1. sapphire (alumina), La-for-Al substitution complexed with a Zr-for-Al substitution, charge +2, spin 1/2, about C1 symmetry, nucleus: O with 3 Al at 1.87 to 1.94 Å, 1 O at 2.09 Å and 1 La at 2.21 Å, 2.09 Å from the atom with the most spin: PBEsol on HSE06 geometries a_iso(¹⁷O) -49.8 MHz, uniaxial hyperfine constant b of the oxygen-17 nucleus (A∥ = a + 2b) -52.5 MHz, ¹⁷O nuclear quadrupole coupling e²Qq/h -3.98 MHz, Voronoi spin population of the atom 0.315 electrons
2. beta-gallium oxide in C2/m, Cl-for-O substitution complexed with a Mg-for-Ga substitution, charge +1, spin 1/2, on the O site with 3 Ga at a mean 1.91 Å and the Ga site with 6 O at a mean 2.00 Å, about C1 symmetry, nucleus: O with 3 Ga at 1.84 to 1.95 Å, 3.08 Å from the atom with the most spin: HSE06 a_iso(¹⁷O) -3.26 MHz, uniaxial hyperfine constant b of the oxygen-17 nucleus (A∥ = a + 2b) -3.55 MHz, ¹⁷O nuclear quadrupole coupling e²Qq/h 4.68 MHz, η_Q 0.46, Voronoi spin population of the atom 0.018 electrons, integrated s spin density inside the atomic PAW sphere 0.001 electrons
3. monoclinic hafnium oxide, vanadium-for-Hf substitution, charge -1, spin 1, about C1 symmetry, nucleus: O with 1 V at 2.02 Å and 2 Hf at 2.02 to 2.10 Å, 2.02 Å from the atom with the most spin: PBEsol on HSE06 geometries a_iso(¹⁷O) 2.13 MHz, uniaxial hyperfine constant b of the oxygen-17 nucleus (A∥ = a + 2b) -1.29 MHz, ¹⁷O nuclear quadrupole coupling e²Qq/h -1.36 MHz, Voronoi spin population of the atom 0.016 electrons
4. rutile (titanium dioxide), Tc-for-Ti substitution, charge -2, spin 3/2, about Cs symmetry, nucleus: O with 2 Ti at 1.86 to 1.94 Å and 1 Tc at 2.05 Å, 2.05 Å from the atom with the most spin, mean of 2 alike: DD-PBE0 on HSE06 geometries (remark: this charge is never the stable one) a_iso(¹⁷O) -0.52 MHz, uniaxial hyperfine constant b of the oxygen-17 nucleus (A∥ = a + 2b) -1.71 MHz, ¹⁷O nuclear quadrupole coupling e²Qq/h -2.67 MHz, Voronoi spin population of the atom 0.039 electrons
5. monoclinic zirconia in P21/c, Ga-for-Zr substitution complexed with a Ti-for-Zr substitution, charge 0, spin 1/2, about C1 symmetry, nucleus: O with 3 Zr at 2.05 to 2.15 Å, 2.66 Å from the atom with the most spin: HSE06 (remark: a lower, rearranged state exists) a_iso(¹⁷O) -3.71 MHz, uniaxial hyperfine constant b of the oxygen-17 nucleus (A∥ = a + 2b) -4.19 MHz, ¹⁷O nuclear quadrupole coupling e²Qq/h -0.89 MHz, η_Q 0.21, Voronoi spin population of the atom 0.021 electrons, integrated s spin density inside the atomic PAW sphere 0.001 electrons
6. HZO in Pc, Ga-for-Hf substitution complexed with a N-for-O substitution, polar orthorhombic phase, Hf and Zr in alternate (001) planes, charge +3, spin 1/2, on the O site with 1 Hf and 2 Zr at a mean 2.11 Å, about C1 symmetry, nucleus: O with 1 N at 1.30 Å, 1 Zr at 2.20 Å and 1 Hf at 2.42 Å, 1.3 Å from the atom with the most spin: DD-PBE0 on HSE06 geometries a_iso(¹⁷O) -26.3 MHz, uniaxial hyperfine constant b of the oxygen-17 nucleus (A∥ = a + 2b) -46.6 MHz, ¹⁷O nuclear quadrupole coupling e²Qq/h -11.3 MHz, Voronoi spin population of the atom 0.259 electrons
7. quartz-type germanium dioxide, N-for-O substitution complexed with an Y-for-Ge substitution, charge 0, spin 1, about C1 symmetry, nucleus: O with 2 Ge at 1.74 Å, 3.03 Å from the atom with the most spin: r2SCAN on HSE06 geometries (remark: in a test radical the isotropic part was over 25% off the all-electron value) a_iso(¹⁷O) -4.97 MHz, uniaxial hyperfine constant b of the oxygen-17 nucleus (A∥ = a + 2b) -1.23 MHz
8. magnesium oxide in Fm-3m, Rh-for-Mg substitution, charge 0, spin 1/2, about D4h symmetry, nucleus: O with 5 Mg at 2.09 to 2.13 Å and 1 Rh at 2.12 Å, 2.12 Å from the atom with the most spin, mean of 4 alike: DD-PBE0 on HSE06 geometries a_iso(¹⁷O) -9.91 MHz, uniaxial hyperfine constant b of the oxygen-17 nucleus (A∥ = a + 2b) -1.74 MHz, ¹⁷O nuclear quadrupole coupling e²Qq/h -3.53 MHz, Voronoi spin population of the atom 0.005 electrons
9. alpha-quartz silica in P3221, Ge-for-Si substitution complexed with a Zr-for-Si substitution, charge -1, spin 1/2, about C1 symmetry, nucleus: O with 1 Ge at 1.80 Å and 1 Zr at 1.92 Å, 1.8 Å from the atom with the most spin: PBEsol on HSE06 geometries (remark: a lower, rearranged state exists) a_iso(¹⁷O) -12.4 MHz, uniaxial hyperfine constant b of the oxygen-17 nucleus (A∥ = a + 2b) -4.52 MHz, ¹⁷O nuclear quadrupole coupling e²Qq/h -3.44 MHz, Voronoi spin population of the atom 0.029 electrons
10. rutile SnO2 in P42/mnm, Cr on Sn's site, charge -1, spin 3/2, about D2h symmetry, nucleus: O with 1 Cr at 2.02 Å and 2 Sn at 2.04 Å, 2.02 Å from the atom with the most spin, mean of 2 alike: PBEsol on HSE06 geometries (remark: not a gapped ground state in this method) a_iso(¹⁷O) 0.81 MHz, uniaxial hyperfine constant b of the oxygen-17 nucleus (A∥ = a + 2b) -0.41 MHz, ¹⁷O nuclear quadrupole coupling e²Qq/h 5.99 MHz, Voronoi spin population of the atom 0.004 electrons